Simulation summary

According to rev-vdW-DF2, the reaction Ru(C2H5)Cp(CO)2* + O* → Ru(cyclo[CCHCHCHCH])(C2H5)(CO)2* + OH* on Ru(0001) precovered with 5.0 O per nm² (1.59 nm² cell) has a stretched C-H bond length in the TS geometry (bond breaking) of 1.31 angstrom, a H-O bond length in the transition state (forming bond) of 1.35 angstrom, an imaginary frequency of the transition state (magnitude, rigid slab) of 1292 cm^-1, a net adsorbate charge at the transition state from Bader analysis of -1.39 e and a zero-point energy correction to the forward activation energy of -0.16 eV.